formula  symmetry  functional  remark  energy of mixing from LaAuZn2In and LaAuZn2Ga in the I-4m2 structure [meV/atom]
La2Au2Zn4InGa  C222  SevenNet-0 (machine-learned potential)  doubtful: the cell and its end members may not have kept one structure  0.324